{"compound": "titanium molybdenum carbide Ti3MoC3", "space_group": "#63", "method": "DFT (r2SCAN)", "ratio of absorption cross-section to particle volume for a small sphere suspended in water at wavelengths of 400 to 700 nm [μm²/μm³]": 12, "ratio of absorption cross-section to particle volume for a small sphere suspended in water at wavelengths of 700 to 1350 nm [μm²/μm³]": 5.4}
{"compound": "K10Po4Se", "space_group": "I4/m", "method": "r²SCAN+rVV10", "average partial charge on potassium by Bader partitioning [e]": 0.77, "average partial charge on polonium by Bader partitioning [e]": -1.52, "average partial charge on selenium by Bader partitioning [e]": -1.57}
{"compound": "barium platinum indium oxide Ba6PtIn2O", "space_group": "#225", "method": "DFT (r2SCAN)", "bare conduction-electron plasma energy Ep [eV]": 2.07, "lowest plasmon energy [eV]": 8.55, "total solar absorptance of an opaque surface [%]": 57, "visible light transmittance of a 10 nm film [%]": 52, "average interband ε₂ between 800 and 2500 nm": 19}
{"compound": "Y-Zn-Ga compound Y4ZnGa3", "space_group": "#25", "method": "DFT (r2SCAN)", "mean Y Bader volume [Å3]": 18.2, "mean Zn Bader volume [Å3]": 28.6, "mean Ga Bader volume [Å3]": 29.9}
{"compound": "tantalum niobium sulfide TaNb3S6", "space_group": "#182", "method": "r²SCAN shifted to the HSE06 gap", "refractive index extrapolated to infinite wavelength": 4.08, "electronic part of the relative permittivity (εel)": 16.6, "real refractive index (589 nm)": 4.62, "optical birefringence (λ → ∞)": 0.111, "Δn at 589 nm": 0.494, "lowest photon energy with direct absorption coefficient α_dir ≥ 1 μm⁻¹ [eV]": 1.01}
{"compound": "rubidium platinum telluride RbPt2Te3", "space_group": "#166", "method": "r²SCAN+rVV10", "hole effective mass in the ab plane [m_e]": 0.63, "hole eff. mass (c direction) [m_e]": 0.70}
{"compound": "Na3SrB5O10", "space_group": "#2", "method": "r²SCAN + spin-orbit coupling", "valence-band spin splitting Δv [meV]": 0.00, "spin-splitting coefficient αVB [eV Å]": 0.00, "spin splitting ΔCB [meV]": 0.00, "coefficient α of the linear-in-k spin splitting in the conduction band [eV Å]": 0.00}
{"compound": "CaYMg17", "space_group": "R3m", "method": "DFT (r2SCAN)", "mean Ca Bader volume [Å3]": 18.2, "mean Y Bader volume [Å3]": 24.2, "mean Mg Bader volume [Å3]": 17.2}
{"compound": "Hf7SiO16", "space_group": "#2", "method": "r²SCAN shifted to the HSE06 gap", "refractive index at 589 nm for light polarized at 43° to b": 2.02, "refractive index (589 nm, 17° from c)": 2.08, "real part of the refractive index at 589 nm with the electric field 48° off the a axis": 2.09}
{"compound": "Hf3Mn2Al", "space_group": "P4/mmm", "method": "DFT (r2SCAN)", "Hf 5d partial density of states at the Fermi level per eV per Hf atom": 0.29, "Mn 3d partial density of states at the Fermi level per eV per Mn atom": 0.80, "Al 3p partial density of states at the Fermi level per eV per Al atom": 0.25}
{"compound": "LaTiPd6", "space_group": "P4/mmm", "method": "DFT (r2SCAN)", "Ti quadrupolar coupling constant CQ (absolute value) [MHz]": 6.15, "frequency of the uppermost Ti NQR line [MHz]": 1.32}
{"compound": "NiSiTe", "space_group": "Pca21", "method": "DFT (r2SCAN)", "Ni 3d partial density of states at the Fermi level per eV per Ni atom": 0.086, "Si 3p partial density of states at the Fermi level per eV per Si atom": 0.077, "Te 5s partial density of states at the Fermi level per eV per Te atom": 0.005, "Te 5p partial density of states at the Fermi level per eV per Te atom": 0.15}
{"compound": "calcium zinc silicide Ca2Zn5Si3", "space_group": "#115", "method": "DFT (r2SCAN)", "reflectance trough wavelength [nm]": 610, "reflectivity at the dip wavelength [%]": 58}
{"compound": "C5H6N6S4", "space_group": "#2", "method": "r²SCAN+rVV10", "elastic tensor component C24 [GPa]": 0.7, "elastic tensor component C25 [GPa]": -0.2, "elastic tensor component C26 [GPa]": -1.2, "elastic tensor component C34 [GPa]": -2.6, "elastic tensor component C35 [GPa]": -1.0, "elastic tensor component C36 [GPa]": 0.5}
{"compound": "La2ScHfPt2", "space_group": "Ibam", "method": "DFT (r2SCAN)", "reflectivity for light of wavelength 450 nm [%]": 47, "reflectivity for light of wavelength 550 nm [%]": 54, "reflectivity for light of wavelength 633 nm [%]": 55, "reflectivity for light of wavelength 650 nm [%]": 56}
{"compound": "CsHoZnTe3", "space_group": "Cmcm", "method": "r²SCAN+rVV10", "electron band mass [m_e]": 0.51}
{"compound": "manganese fluoride Mn3F10", "space_group": "#2", "method": "hybrid DFT (HSE06)", "calculated band-gap energy [eV]": 1.68}
{"compound": "Sc-Ti-Co compound ScTi3Co4", "space_group": "#123", "method": "DFT (r2SCAN)", "bare conduction-electron plasma energy Ep [eV]": 4.25, "lowest plasmon energy [eV]": 15.35, "total solar absorptance of an opaque surface [%]": 49, "visible light transmittance of a 10 nm film [%]": 20, "width of the hyperbolic region [eV]": 0.00, "average interband ε₂ between 800 and 2500 nm": 12}
{"compound": "rutile HfO2", "space_group": "P42/mnm", "expt.": "HfO2 (phase not stated): refractive index = 1.95 (infrared), electronic permittivity = 4 (from refractive index squared)", "method": "r²SCAN shifted to the HSE06 gap", "refractive index extrapolated to infinite wavelength": 2.02, "electronic part of the relative permittivity (εel)": 4.07, "real refractive index (589 nm)": 2.05, "optical birefringence (λ → ∞)": 0.104, "Δn at 589 nm": 0.109, "Abbe no.": 44}
{"compound": "lead manganese vanadium chloride PbMnVCl6", "space_group": "#163", "method": "r²SCAN+U+rVV10", "net spin moment [μB/atom]": 0.00}
{"compound": "actinium zinc manganese oxide Ac2ZnMnO6", "space_group": "#12", "method": "r²SCAN+U", "electron effective mass for density of states calculations [m_e]": 0.86, "effective density of states in the conduction band at 300 K [cm⁻³]": 2e+19, "energy difference from the first conduction band to the next with the same spin [eV]": 0.58, "hole effective mass [m_e]": 1.2, "m*_DOS,h [m_e]": 5.3, "NV (300 K) [cm⁻³]": 3.1e+20}
{"compound": "rubidium tantalum chloride RbTaCl6", "space_group": "#166", "method": "r²SCAN+rVV10", "mean atomic volume [Å³/atom]": 27.8}
{"compound": "Zn2FeSbO6", "space_group": "#11", "method": "hybrid DFT (HSE06)", "calculated band-gap energy [eV]": 3.42}
{"compound": "CrNiP", "space_group": "P-62m", "method": "DFT (r2SCAN)", "Ni quadrupolar coupling constant CQ (absolute value) [MHz]": 4.73, "frequency of the uppermost Ni NQR line [MHz]": 2.38}